ordered Hf$_{0.5}$Zr$_{0.5}$O$_2$ (Pc), yttrium-hydrogen pair (Y$_{\mathrm{Hf}}$–H$_{\mathrm{i}}$), polar orthorhombic phase, Hf and Zr in alternate (001) planes, charge -1, spin 1/2, about C1 symmetry, nucleus: Zr with 7 O at 2.10 to 2.30 Å and 1 H at 2.57 Å, with the most spin | r2SCAN on HSE06 geometries (remark: this charge is never the stable one) | net spin on the atom (in its Voronoi cell) 0.310 electrons